a-SiCN:H (21 at.% H, Si$_{46}$N$_{32}$C$_{26}$H$_{28}$), reaction Si-N + NH3 → Si-NH2 + H-N of one molecule with one Si-N bond, at one 1.86 Å bond picked as typical, with the attacked Si bonded to 2 N and 2 C, and the leaving N to 3 Si at angles of 117° and 128° to the bond, in the product; r²SCAN+rVV10 (remark: the glass is a bond-switching model; other bonds change too); Bader charge on Si at the site of attack 2.81 e; net atomic charge of the leaving N from Bader analysis -1.95 e; q$_{Bader}$(N of the molecule) -1.64 e; Bader charge q(H) of the transferred atom 0.38 e
β-Si$_{3}$N$_{4}$(0001) with mixed OH/NH termination (6.0 and 6.0 groups per nm², respectively), reaction O-H* + Mo(C6H6)2 → O-Mo(C6H6)(C6H6·H)*, supercell area of 1.50 nm²; ωB97M-V//r²SCAN+rVV10 (remark: r2SCAN+rVV10 missed its lab check on barriers; a lower path may exist; the slab has a lower form); activation energy E$_{a}$ referenced to the adsorbed state 1.73 eV
a-InGaZnO$_{4}$ obtained at a quenching rate of 270 K ps⁻¹, O atom (bonded to 1 In and 2 Zn; 1.55 Å from the defect) at interstitial H (charge +1; as a hydroxyl; nearest metals Ga at 2.3 Å, Zn at 2.5 Å, Zn at 2.7 Å, In at 2.8 Å and In at 3.5 Å); HSE06 on r²SCAN geometries (remark: such values missed their lab check; a learned potential made the glass; includes a lasting rearrangement of the glass); electric quadrupole coupling constant C_Q of the O-17 nucleus 2.93 MHz
the aqueous cleavage of the Si-N bond of Si(NH2)F2-NHSiH3 (a cluster model of silicon nitride) by water, 3 further explicit waters, in pure water, associative path; LC-ωPBE-D3(BJ)/SMD//B3LYP-D4 (remark: this method missed its lab check); Gibbs free energy of TS4 (Si–O bond formation) relative to the separated reactants at 25 °C 10.3 kJ mol⁻¹; Gibbs free energy of the fourth intermediate (adduct) relative to the separated reactants at 25 °C -0.9 kJ mol⁻¹; ΔG(TS5) vs. separated reactants (2 H transfers, 25 °C) 16.5 kJ mol⁻¹; G$_{rel}$ of the 5th intermediate (adduct, T = 25 °C, referenced to separated reactants) -48.3 kJ mol⁻¹; free-energy change at 25 °C on going from the separated reactants to the sixth transition state (cleavage of the Si-N bond) -23.1 kJ mol⁻¹; G(product complex) − G(separated reactants) at 25 °C -57.2 kJ mol⁻¹
diamond cubic Si, Fe interstitial adjacent to a substitutional In dopant, charge +1, spin 2, about Cs symmetry, nucleus: In with 4 Si at 2.50 to 2.65 Å and 1 Fe at 2.77 Å, part of the defect, 2.77 Å from the atom with the most spin; DFT-HSE06; Voronoi spin population of the atom 0.086 electrons; s contribution to the site's PAW-sphere spin magnetisation 0.001 electrons; p-orbital spin population in the atom's PAW sphere 0.091 electrons; d-projected spin magnetization within the atom's PAW sphere 0.008 electrons
Pd$_{2}$In$_{3}$ (P$\bar{3}$m1), relaxed using the r2SCAN functional; r²SCAN + spin-orbit coupling + Boltzmann transport with a constant mean free path (remark: the same calculation in r2SCAN missed its lab check); apparent carrier conc. n$_{Hall}$ at 295 K (from magnitude of avg. R$_{H}$) 2.54 ×10²² cm⁻³; carrier Hall mobility normalised to a mean free path of 1 nm at 295 K 1.65 cm²/Vs
Si–N bond cleavage by aqueous OH⁻ in the silicon nitride cluster model SiF$_{3}$-N(SiH$_{3}$)$_{2}$, 3 additional explicit water molecules, 1 M etchant, associative pathway, not the lowest path found; ωB97M-V/C-PCM//B3LYP-D4 (remark: this method missed its lab check; rough, as a constrained structure stands in for a saddle; ωB97M-V's Si-N barriers are far below those from measured etch rates); effective activation Gibbs energy at 25 °C (maximum rise above the lowest preceding minimum, reactants included) 86.0 kJ mol⁻¹
layered hexagonal ZnO alloyed with Ca (4.17% of the cation sublattice), flat layers imposed, fully relaxed, single Zn$_{46}$Ca$_{2}$O$_{48}$ SQS; r²SCAN+rVV10; V/N$_{cation}$ 22.75 Å³; c-to-a ratio 1.298
antipolar orthorhombic (Pbca) Hf0.5Zr0.5O2 with Ca on 3.12% of the cation sites and compensating vacancies on 1.56% of the O sites, clamped to the polar phase's (001) plane at -1% biaxial strain, in its own lowest orientation, one quasi-random Zr16Hf15CaO63 cell; r²SCAN+rVV10; Ca effective coordination number 6.0; average length of bonds to Ca 2.295 Å; Hf effective coordination number 6.7; average length of bonds to Hf 2.122 Å; Zr effective coordination number 6.7; average length of bonds to Zr 2.142 Å
initially bare Ag(100), after adsorbing 12.0 Br per nm², reaction Br(g) → Br(surface), 1.33 nm² cell; rev-vdW-DF2//r²SCAN+rVV10 (remark: r2SCAN+rVV10 missed its lab check; a rebuilt layer, which a real surface needn't reach); mean differential reaction energy over the range from zero to this coverage -2.46 eV
SiMe3(OH) adsorbed on Ir(111), with a quarter layer of O in fcc hollows (2×2), molecularly adsorbed at 0.98 per nm²; vdW-DF2 (remark: not checked against measurements); adsorbate binding energy E$_{b}$ (more negative = stronger binding) -0.78 eV
[Ni(SO$_{4}$)(H$_{2}$O)$_{5}$] in water, octahedral, triplet, ligand bound by 1 sulfuryl O; ligand, in any protonation state: sulfate; B3LYP-D4/C-PCM with no outer waters; internuclear distance between the most positively charged H and the O bonded to it 0.971 Å; ZPE 373.0 kJ mol⁻¹; CN(Ni) 6
HfF4(100), ligand transfer F* + Si(CH3)4 → CH3* + SiF(CH3)3, which hands CH3 to a top Hf atom (originally bonded to 6 F), 1.52 nm² cell; rev-vdW-DF2//r²SCAN+rVV10 (remark: r2SCAN+rVV10 missed its lab check on barriers); activation energy E$_{a}$, referenced to the adsorbed state 1.39 eV; transition-state energy relative to the separated reactants 1.00 eV; E$_{TS}$ − E$_{products}$(ads) 1.06 eV; effective barrier including desorption, defined as the largest rise from any state to a later state 1.39 eV
fcc Pt, diffusion of the Cu$_\text{Pt}$-V$_\text{Pt}$ complex, path: the lowest for long-range travel; RPBE (remark: a rival form or path lies close; the same calculation in PBEsol missed its lab check); migration volume (positive if pressure raises the barrier) 2.4 Å³; rate of change of the diffusion barrier with equibiaxial tensile strain in the (111) plane, lowest value over orientations -51 meV/%; strain derivative of the migration barrier for biaxial strain in the (111) plane (tensile positive), maximum over orientations -17 meV/%; minimum strain derivative of the migration barrier over orientations, uniaxial stress along [100] (tensile strain positive) -73 meV/%; max. dE_m/dε over orientations (uniaxial stress ∥ [100], tensile ε > 0) 28 meV/%
amorphous oxide with a metal composition of In:Ga:Zn = 1:3:2, Zn atom (bonded to 5 O; 3.94 Å from the defect) at an O vacancy holding one H (charge -1; as H on metal; the missing O was bonded to 1 In and 2 Ga; nearest metals Ga at 1.8 Å, Ga at 2.0 Å, Ga at 2.8 Å, In at 3.0 Å and Zn at 3.3 Å); DFT-r2SCAN (remark: such values missed their lab check; a learned potential made the glass; metals trap two of the electrons, and in HSE06 such forms are almost never as stable as charge +1; includes a lasting rearrangement of the glass); electric quadrupole interaction constant C_Q(⁶⁷Zn) -13.7 MHz; EFG asymmetry parameter η 0.47
a-SiO$_{2}$ (4.1 OH/nm²), reaction [C6H4N3]* + Ru(EtCp)2 → EtCp* + [C6H4N3]Ru(EtCp) (Ru(EtCp)2 = bis(ethylcyclopentadienyl)ruthenium) at a full inhibitor layer of benzotriazole (bound by benzotriazole + OH* → C6H4N3* + H2O; 2.1 per nm²), less one molecule per cell,, supercell area of 1.45 nm²; optB88-vdW//r²SCAN+rVV10 (remark: not checked against measurements; from a constrained structure, not a true saddle; one patch of a glass that a learned potential made; the reference layer relaxed to a lower form; the slab has a lower form); transition-state energy relative to the separated reactants 1.24 eV; activation energy E$_{a}$ referenced to the adsorbed state 2.40 eV